We ran DD-RSH-CAM on Ge-site Cu (Cu_Ge) in tetragonal germanium disulfide (GeS2) [P42/nmc, tetragonal] (1 in 8) (remark: doubtful: the run may have ended in a false, metastable or unconverged electronic or spin state) and found that its calculated widest band gap in the vicinity of the Fermi level is 1.657 eV, its total spin moment per cell is 0.500 μB and its largest local magnetic moment (spin contribution) is 0.167 μB. As measured, undoped GeS2 (phase not stated) has a band gap of 3.4 eV.